DFT results

r2SCAN+rVV10 run on a-SiO2 (4.1 OH/nm²), HfCl4 adsorbed on a full inhibitor layer of 1,3-dimethylimidazol-2-ylidene (bound by IMe + H* → C5H9N2*; 0.7 per nm²), 1.45 nm² supercell (remark: one patch of a glass that a learned potential made; the slab has a lower form) finished: shortest distance from the molecule's Cl to the surface's H = 2.05 Å, shortest distance from the molecule's Hf to the surface's O = 2.01 Å, height of the precursor's Hf above the undisturbed layer's top heavy atom = 0.1 Å, net Bader charge of the adsorbed molecule = -0.12 e
r2SCAN+rVV10 run on a-Al2O3 (7.2 OH/nm²), MoCl5 adsorbed on a full inhibitor layer of butylsilane (bound by SiH3(nBu) + H* → SiC4H11* + H2; 2.7 per nm²), 1.11 nm² supercell (remark: one patch of a glass that a learned potential made; the slab has a lower form) finished: shortest distance from the molecule's Cl to the surface's H = 2.37 Å, shortest distance from the molecule's Mo to the surface's O = 2.25 Å, height of the precursor's Mo above the undisturbed layer's top heavy atom = -3.7 Å, net Bader charge of the adsorbed molecule = -0.15 e